Simulation summary

crystal; space group; system; functional; strain-induced change in total energy [meV atom⁻¹]; ⟨σ_∥⟩ (tension positive) [GPa]
HgGa4As4S; R3m; +2.4% (10-10) biaxial strain, out-of-plane dimension fixed; PET-OMat-S (machine-learned potential); 11.79; 3.061
Y2GaAl4Si; Amm2; +0.75% biaxial strain in the (001) plane; PET-OMat-S (machine-learned potential); 0.627; 0.783